Calculated properties

crystal  space group  functional  result
AuIn2Te  R-3m, no. 166  r2SCAN+rVV10  nearest neighbours (Au–In) 2.83 Å; nearest neighbours (In–Te) 3.09 Å
MnCo5Ga2  I4/mmm, no. 139  DFT-r2SCAN  nearest neighbours (Co–Co) 2.45 Å; nearest neighbours (Mn–Co) 2.45 Å; nearest neighbours (Co–Ga) 2.49 Å
UNpO4  R-3m  r2SCAN+U  nearest neighbours (Np–O) 2.35 Å; nearest neighbours (U–O) 2.36 Å
TbMnSi  Pnma, no. 62  DFT-r2SCAN  nearest neighbours (Mn–Si) 2.55 Å; nearest neighbours (Tb–Si) 2.99 Å